Simulation summary

1. rock-salt MgO, (001) film at +2% biaxial strain, space group I4/mmm: r2SCAN+rVV10 (remark: not checked against measurements) mean bond length of Mg 2.111 Å, shortest bond of Mg 2.070 Å, effective coordination number of Mg 6, largest displacement of Mg from its ideal site 0.00 Å, largest displacement of O from its ideal site 0.00 Å
2. GaN(0001) surface with 75% of the surface Ga sites terminated by NH2 and 25% by NH3, band of the less bonded N-H stretch of hydrogen-bonded NH2 bonded to Ga (3 modes per cell), 1.0 nm² cell: rev-vdW-DF2 (remark: the slab has an unscreened polarization field) harmonic wavenumber (intensity-weighted mean) 3378 cm-1
3. a-InGaZnO4 (low density, 4.75 g/cc), In atom (neighbours O at 2.06, 2.08, 2.10 and 2.23 Å; nearest metal Zn at 3.00 Å; 2.46 Å from the defect) at an O vacancy holding two H (charge +1; as H2; the missing O was bonded to 2 In, 1 Ga and 1 Zn; nearest metals Zn at 2.2 Å, Ga at 2.3 Å, In at 2.6 Å, In at 2.6 Å and Ga at 3.2 Å): HSE06 on r2SCAN geometries (remark: not checked against measurements; a learned potential made the glass; this method's Ga and In couplings were 30 to 70% too small in two measured radicals; the isotropic part lacks core polarization; this form is never the stable one in HSE06) isotropic ¹¹⁵In hyperfine coupling 130 MHz, principal ¹¹⁵In hyperfine value (smallest in size) 121 MHz, principal ¹¹⁵In hyperfine value (middle in size) 123 MHz, principal ¹¹⁵In hyperfine value (largest in size) 145 MHz
4. α-cristobalite SiO2(101) with 4.9 single silanols per nm², etch step (*O)Si(OH)3 + H3PO4(g) → *OH + Si(OH)3(OPO(OH)2)(g) (H3PO4 breaking the last Si-O back bond; once the site has reacted with 2 H2O), 1.63 nm² cell: HSE06-D3(BJ)//r2SCAN+rVV10 (remark: not checked against measurements) adsorption energy before reaction (negative if bound) -1.38 eV, reaction energy (from the separated reactants to the separated products) 0.59 eV, reaction energy (from the separated reactants to the separated products, at the best site found) 0.43 eV
5. adsorbed CH3NHCH on Mo(110): optB88-vdW//rev-vdW-DF2 (remark: the same calculation in rev-vdW-DF2 missed its lab check) formation energy (against CH4(g), NH3(g) and H2(g)) 0.99 eV
6. the gas-phase reaction SiI3N(CH3)2 → CH3NCH2 + SiHI3: rev-vdW-DF2//PBE0-D3(BJ) (remark: the same calculation in ωB97M-V missed its lab check on main-group barriers) activation enthalpy at 298 K (one step) 259.0 kJ/mol
7. aqueous acid–base equilibrium [Si(H3SiO4)(OH)3] ⇌ H⁺ + [Si(H2SiO4)(OH)3]⁻, ligand, in any protonation state: silicate: ωB97M-V/SMD//B3LYP-D4 with no outer waters and a literature proton hydration energy (remark: this method missed its lab check; the method's mean absolute error on like measurements is 4.1 log units) pKa at 25 °C 9.6, standard Gibbs energy of reaction at 25 °C 54.7 kJ/mol
8. AlMe3 adsorbed on hydroxylated α-Al2O3(0001), with 15.3 bridging OH per nm², coverage 0.73 per nm², intact: rev-vdW-DF2//r2SCAN+rVV10 (remark: not checked against measurements) adsorption energy (against half a free Al2Me6 molecule) -1.05 eV
9. CsCl-type RuAl Σ3 (112)[1-10] symmetric tilt boundary with Ni replacing Ru, 2.29 solute atoms per nm²: PBEsol + Landauer transport (remark: the same calculation in r2SCAN missed its lab check on pure metals' clean boundaries; the solute hardly binds there; the solute's site lies off the boundary plane; may not be converged) specific resistance added to the clean boundary's 0.21 fΩ m², specific resistance 0.832 fΩ m², mean electron reflection probability 53.2 %, Landauer conductance per area 0.6397 ×10¹⁵ S/m²
10. Rh (rhodium) in #225, freestanding 0.94-nm-thick (110)-oriented thin film, 7 atomic layers, 300 K, current along [001]: r2SCAN (remark: not checked against measurements; magnetic here, unlike the bulk, perhaps spuriously; functionals differ widely on its moments; another spin state competes) ballistic conductance per width (Fermi level shifted by -0.2 eV) 17.8 G₀/nm, ballistic conductance per width (Fermi level shifted by -0.1 eV) 18.4 G₀/nm, ballistic conductance per width (Fermi level shifted by +0.1 eV) 19.6 G₀/nm, ballistic conductance per width (Fermi level shifted by +0.2 eV) 19.4 G₀/nm
11. Si0.5Ge0.5(100)(2×1) at 1 ML H coverage (one H on each dimer atom), reaction Si-H* + Si2H6 → Si-SiH2(SiH3)* + H2, 1.22 nm² cell, gas at 10 Pa: transition-state theory on r2SCAN+rVV10 (remark: this method missed its lab check on sticking probabilities; one random arrangement of the alloy; other bonds change too; with estimated vibrations) log10 of the prefactor of the reaction from the adsorbed state in s⁻¹ (250 °C) 12.4, log10 of the rate constant of the reaction from the adsorbed state in s⁻¹ (250 °C) -8.9
12. 6.25 cat.% Gd + 3.12 cat.% Ge co-doped tetragonal Hf0.5Zr0.5O2 (P42/nmc) with compensating O vacancies on 1.56% of O sites, stress-free, one quasi-random Zr15Hf14Gd2GeO63 cell: r2SCAN+rVV10 (remark: not checked against measurements) shortest edge of the pseudocubic cell 5.089 Å, middle edge of the pseudocubic cell 5.090 Å, longest edge of the pseudocubic cell 5.165 Å
13. isolated neutral Ti–Ge diatomic system, lowest electronic state found, head-on collision, by centre-of-mass energy: scalar-relativistic MP2 (remark: not checked against measurements) distance of closest approach (at 1 eV) 1.833 Å, distance of closest approach (at 3 eV) 1.744 Å, distance of closest approach (at 10 eV) 1.513 Å, distance of closest approach (at 100 eV) 1.004 Å, distance of closest approach (at 300 eV) 0.757 Å, distance of closest approach (at 1000 eV) 0.530 Å
14. charge-compensated La-doped tetragonal ZrO2 (P42/nmc) with La on 12.5% of cation sites and vacancies on 3.12% of O sites, clamped to the polar phase's (001) plane at -2% biaxial strain, in its own lowest orientation, one quasi-random Zr28La4O62 cell: HSE06 on r2SCAN+rVV10 geometries (remark: not checked against measurements; the tetragonal cell is distorted, and is tetragonal only on average) computed band gap (counting any defect levels) 5.46 eV
15. AlN(0001) surface with 75% of the surface Al sites terminated by OH and 25% by H2O, band of the O-H stretch of weakly hydrogen-bonded OH bonded to Al (the lower in wavenumber of 2 such; 5 modes per cell), 1.0 nm² cell: rev-vdW-DF2 (remark: the slab has an unscreened polarization field) harmonic wavenumber (intensity-weighted mean) 3571 cm-1
16. reaction AlI* → Al* + I* on Al/Ni-terminated NiAl(110) precovered with 3.2 I per nm², 0.94 nm² cell: r2SCAN+rVV10//rev-vdW-DF2 (remark: this method puts whole depositions too far uphill) reaction energy (each species adsorbed separately) 0.64 eV